DFT results

boron dopant replacing silicon at site 2 of atomic plane 5 (coordinated by 4 Si) at the interface between silicon and amorphous Ti0.50Si0.50, sample 5 by a tunnelling model on HSE06 + spin-orbit coupling → base-10 logarithm of the contact resistivity in Ω·cm² -9.27
a-Ti0.50(Si,Ge)0.50/Si0.5Ge0.5 contact sample 16 with interstitial B in the film (site 2, neighbors: 3 Ti, 2 Ge, 4 Si) by a tunnelling model on r²SCAN (VASP, relaxed) → base-10 logarithm of the contact resistivity in Ω·cm² -9.16
In substituting for Si in atomic layer 1 of the interface between amorphous Ti0.50Si0.50 and Si (site 1, coordinated by 1 Ti and 4 Si, sample 10) by a tunnelling model on HSE06 + spin-orbit coupling → base-10 logarithm of the contact resistivity in Ω·cm² -8.15